Simulation summary

α-Zr, no spin / r²SCAN / formation energy 0.01 eV per atom
quartz-type GeO2 / AFQMC on cohesion (with the RPA's size correction) / cohesive energy by AFQMC 5.00 eV per atom / share of the cohesive energy that comes from correlation 41 %; vs experiment: cohesive energy = 4.9094 eV per atom (hexagonal, 0 K)
4H-CSi / derived from r2SCAN and from AFQMC on cohesion (with the RPA's size correction) / cohesive energy by AFQMC per volume 0.6266 eV/Å³
S2Sr (I4/mcm) / r²SCAN / volume 24.0 Å³ per atom